First-principles data

Calculations on a 2D sheet of MnZnPCl with r²SCAN (remark: not the ground state; doubtful) yield an EA of 4.31 eV. Calculations on a 2D sheet of WMoO6 (-1.5% biaxial strain in its plane) with DFT-LDA (remark: doubtful) yield an EA of 7.74 eV. With HSE06@PBE, we obtain for a 2D sheet of CdTeMoO6 (+0.5% biaxial strain in its plane) an EA of 4.04 eV. Calculations on a sheet of GeS (on the lattice of GeSe) with GGA-PBE yield an EA of 3.47 eV. Calculations on a 2D sheet of Sn3Ge5S4Se4 (+1% biaxial strain in its plane) with HSE (remark: doubtful) yield an EA of 3.77 eV. Calculations on a 2D sheet of Pd2TeSeS2 with GGA-PBEsol (remark: doubtful) yield an EA of 4.13 eV. Calculations on a 2D sheet of Mg2SnSe6O with HSE (remark: doubtful) yield an EA of 4.29 eV. Calculations on a sheet of SnPtSe4 with GGA-PBEsol yield an EA of 4.72 eV. Calculations on a 2D sheet of SnBiSbTe4 (+2% biaxial strain in its plane) with GGA-PBE yield an EA of 4.53 eV. Calculations on a 2D sheet of copper aluminum telluride (CuAlTe2) with HSEsol yield an EA of 3.12 eV. With r²SCAN, we obtain for a 2D sheet of B2PN (+3% biaxial strain in its plane) an EA of 3.13 eV. With HSE, we obtain for a 2D sheet of AuGaBr4 (on the lattice of AgGaBr4) an EA of 4.45 eV. Calculations on a 2D sheet of molybdenum disulphide (MoS2) with HSE06@PBE yield an EA of 3.89 eV. Calculations on a 2D sheet of chromium sulfur bromide (CrSBr) (-1.2% uniaxial strain in its plane, at right angles to a shortest lattice vector) with WC yield an EA of 5.37 eV. With HSE06@PBE, we obtain for a 2D sheet of Hf4Se3S5 (+2.4% biaxial strain in its plane) an EA of 4.68 eV. With GGA-PBE, we obtain for a 2D sheet of zirconium(IV) sulfide (ZrS2) (-0.75% uniaxial strain along a shortest lattice vector) an EA of 5.29 eV. Calculations on a 2D sheet of SnGeS2Se2 (-1% uniaxial strain along a shortest lattice vector) with GGA-PBEsol yield an EA of 5.51 eV. With GGA-PBEsol, we obtain for a 2D sheet of GeBi2Te4 an EA of 4.22 eV. Calculations on a 2D sheet of tin(II) sulfide (SnS) with r²SCAN (remark: doubtful: it relaxed to a cell whose proportions differ from the given one's by over 8%) yield an EA of 3.09 eV. Calculations on a sheet of Bi2Te3 with DFT-LDA yield an EA of 4.62 eV. With HSE06@PBE, we obtain for a sheet of WMoSe4 (remark: doubtful: the step to a band edge, which was taken from another method's bands, may not hold here) an EA of 3.25 eV. Calculations on a 2D sheet of BO2N with PBE0@PBE (remark: doubtful) yield an EA of 5.88 eV. With r²SCAN, we obtain for a 2D sheet of germanium monotelluride (GeTe) (+1% biaxial strain in its plane) an EA of 3.40 eV. Calculations on a sheet of NiF2 with TPSS yield an EA of 5.38 eV.